MgPtF6 (Fm-3m)
functional: a fit to the RPA's screening (on r2SCAN's bands)
inverse screening length μ: 1.35 Å⁻¹

GaGeSe (R3̄m)
functional: a fit to the RPA's screening (on r2SCAN's bands)
inverse screening length μ: 1.19 Å⁻¹

monoclinic gallium monotelluride (C2/m)
functional: a fit to the RPA's screening (on r2SCAN's bands)
inverse screening length μ: 1.15 Å⁻¹

CaAl4O7 (C2/c)
functional: a fit to the RPA's screening (on r2SCAN's bands)
inverse screening length μ: 1.37 Å⁻¹

Ca2ZnO3 (Cmc21)
functional: a fit to the RPA's screening (on r2SCAN's bands)
inverse screening length μ: 1.36 Å⁻¹

BaBS₃ (P1)
functional: a fit to the RPA's screening (on r2SCAN's bands)
inverse screening length μ: 1.24 Å⁻¹

CdSnF6 (R-3)
functional: a fit to the RPA's screening (on r2SCAN's bands)
inverse screening length μ: 1.41 Å⁻¹

kesterite SnBeCu₂Se₄
functional: a fit to the RPA's screening (on r2SCAN's bands)
inverse screening length μ: 1.21 Å⁻¹